Formula, Symmetry, Theory, Result
Zr3Tc2Cu, "P4/mmm, tetragonal", r2SCAN meta-GGA, λ at the reflectance dip 660 nm; R at the reflectance dip 47 %
Y2Mg3Au4, "P-3m1, trigonal", r2SCAN meta-GGA, rigidity modulus 19.4 GPa; elastic modulus (E) 53.7 GPa; Poisson coefficient 0.38; ρ_calc 9.12 g/cm³; bulk modulus under hydrostatic loading 72.8 GPa; Ranganathan–Ostoja-Starzewski anisotropy index 3.9